* Ag6ZnIn2 (space group P42/mnm): r²SCAN reflectance (450 nm) 67 %, reflectance (550 nm) 74 %, reflectance (633 nm) 80 %, reflectance (650 nm) 81 %
* Ga4Al3 (space group P63/m): r²SCAN reflectance (450 nm) 86 %, reflectance (550 nm) 84 %, reflectance (633 nm) 86 %, reflectance (650 nm) 87 %
* Sc4HfIr5 (space group P4/mmm): r²SCAN reflectance (450 nm) 35 %, reflectance (550 nm) 47 %, reflectance (633 nm) 61 %, reflectance (650 nm) 63 %
* TiCuAl2 (space group P4/mmm): r²SCAN reflectance (450 nm) 58 %, reflectance (550 nm) 55 %, reflectance (633 nm) 55 %, reflectance (650 nm) 55 %
* Hf4GePN2 (space group P-6m2): r²SCAN reflectance (450 nm) 50 %, reflectance (550 nm) 56 %, reflectance (633 nm) 56 %, reflectance (650 nm) 57 %
* CaPd3Rh4O12 (space group Im-3): r²SCAN reflectance (450 nm) 42 %, reflectance (550 nm) 33 %, reflectance (633 nm) 33 %, reflectance (650 nm) 33 %
* Zr4GeTe4 (space group C2/m): r2SCAN+rVV10 reflectance (450 nm) 35 %, reflectance (550 nm) 43 %, reflectance (633 nm) 47 %, reflectance (650 nm) 47 %
* Rb2IrBr2Cl4 (space group I4/mmm): r2SCAN+rVV10 reflectance (450 nm) 12 %, reflectance (550 nm) 10 %, reflectance (633 nm) 10 %, reflectance (650 nm) 10 %
* IrZn15 (space group P-6m2): r²SCAN reflectance (450 nm) 67 %, reflectance (550 nm) 63 %, reflectance (633 nm) 65 %, reflectance (650 nm) 65 %
* Ta14NbW (space group Cmmm): r²SCAN reflectance (450 nm) 44 %, reflectance (550 nm) 39 %, reflectance (633 nm) 49 %, reflectance (650 nm) 54 %
* Sc4AuC2Sb (space group P-6m2): r²SCAN reflectance (450 nm) 52 %, reflectance (550 nm) 50 %, reflectance (633 nm) 45 %, reflectance (650 nm) 44 %
* BaPdZnGe2 (space group I-4m2): r²SCAN reflectance (450 nm) 52 %, reflectance (550 nm) 48 %, reflectance (633 nm) 47 %, reflectance (650 nm) 46 %
* RhPdAl (space group I4mm): r²SCAN reflectance (450 nm) 49 %, reflectance (550 nm) 63 %, reflectance (633 nm) 63 %, reflectance (650 nm) 62 %
* YPdSi2 (space group Pnma): r²SCAN reflectance (450 nm) 46 %, reflectance (550 nm) 51 %, reflectance (633 nm) 53 %, reflectance (650 nm) 53 %
* TiMoB3 (space group Cmcm): r²SCAN reflectance (450 nm) 51 %, reflectance (550 nm) 53 %, reflectance (633 nm) 57 %, reflectance (650 nm) 57 %
* Ti3AgC (space group Pm-3m): r²SCAN reflectance (450 nm) 55 %, reflectance (550 nm) 55 %, reflectance (633 nm) 55 %, reflectance (650 nm) 53 %
* K3Cu2PdBr9 (space group P-3m1): r2SCAN+U+rVV10 reflectance (450 nm) 7 %, reflectance (550 nm) 32 %, reflectance (633 nm) 43 %, reflectance (650 nm) 45 %
* rock-salt europium sulphide (space group Fm-3m): r2SCAN+rVV10 reflectance (450 nm) 15 %, reflectance (550 nm) 14 %, reflectance (633 nm) 14 %, reflectance (650 nm) 15 %
* Ca2RhIr3Ga4 (space group P-4m2): r²SCAN reflectance (450 nm) 58 %, reflectance (550 nm) 61 %, reflectance (633 nm) 61 %, reflectance (650 nm) 61 %
* half-Heusler DyAuPb: r²SCAN reflectance (450 nm) 53 %, reflectance (550 nm) 57 %, reflectance (633 nm) 57 %, reflectance (650 nm) 57 %
* Ni3CuZn2 (space group P4/mmm): r²SCAN reflectance (450 nm) 47 %, reflectance (550 nm) 59 %, reflectance (633 nm) 63 %, reflectance (650 nm) 64 %
* ZrNiPtZn (space group F-43m): r²SCAN reflectance (450 nm) 45 %, reflectance (550 nm) 40 %, reflectance (633 nm) 40 %, reflectance (650 nm) 42 %
* Mg5AgAu2In2 (space group P4/mbm): r²SCAN reflectance (450 nm) 84 %, reflectance (550 nm) 85 %, reflectance (633 nm) 86 %, reflectance (650 nm) 86 %
* Hf5B6 (space group Cmmm): r²SCAN reflectance (450 nm) 39 %, reflectance (550 nm) 42 %, reflectance (633 nm) 43 %, reflectance (650 nm) 43 %